Task: estimate the r2SCAN with a full core hole result for an O atom (of a hydroxyl; neighbours Zn at 2.05 Å (which has 5 O), In at 2.21 Å (5 O), In at 2.37 Å (6 O); H at 0.981 Å; 0.98 Å from the defect) at interstitial H (charge +1; as a hydroxyl; nearest metals In at 2.6 Å, In at 2.6 Å, Zn at 2.8 Å, In at 2.8 Å and Zn at 3.0 Å) in low-density a-InGaZnO₄ model with ρ = 4.75 g·cm⁻³ (1 eV smearing, energy calibration from the experimental ZnO peak position) (remark: not checked against measurements; a learned potential made the glass).
Answer: cross section at the 1st of 3 maxima in the O K-edge NEXAFS spectrum 1.20 Mb, peak absorption cross section at the oxygen K edge (2nd peak out of 3) 1.08 Mb and photoabsorption cross-section σ at the 3rd of 3 O K-edge peaks 0.39 Mb